First-principles data

1. gas-phase dissociative electron attachment e⁻ + TeMe(NEt2) → TeMe⁻ + NEt2: r²SCAN-D4//ωB97X-D3(BJ) (remark: not checked against measurements) thermochemical threshold at 0 K -0.18 eV
2. gas-phase dissociative electron attachment e⁻ + CrO2Et2 → Cr(O)Et2 + O⁻: CCSD(T)//ωB97X-D3(BJ) (remark: not checked against measurements; some of this molecule's thresholds have a large triples correction) thermochemical threshold at 0 K 4.38 eV
3. gas-phase dissociative ionization e⁻ + Sc(NMe2)2(OH) → Sc(NMe2)(OH) + NMe2⁺ (rearranged) + 2 e⁻: ωB97M-V//ωB97X-D3(BJ) (remark: not checked against measurements) thermochemical threshold at 0 K 9.49 eV
4. the gas-phase dissociative ionization e⁻ + Zr(GeH3)(NMe2)3 → Zr(NMe2)3⁺ + GeH3 + 2 e⁻: r²SCAN-D4//ωB97X-D3(BJ) (remark: not checked against measurements) thermochemical threshold at 0 K 7.94 eV